Computed values

Compound; Case; Method; Remark; Isotropic HFCC (17O) of the atom with the largest spin population, charge state +1 [MHz]
oxygen interstitial near the heterointerface of an amorphous HfO2 film on amorphous In2O3; layer: amorphous In2O3, distance from interface 2: 5.0 Å, bonded atoms: 2 In + 1 O (charge +2), 3 In (charge -2); HSE06; "one site in one model; the defect moves or rebonds away from this site; its depth differs with its charge; this method missed its lab check"; -54.3
interstitial O near the interface of amorphous Al2O3 on amorphous SiO2; 2.0 Å into the amorphous Al2O3 from interface 1, bonded to 3 Al at charge +2, bonded to 4 Al at charge -2; HSE06; "one site in one model; the defect moves or rebonds away from this site; this method missed its lab check"; -55.6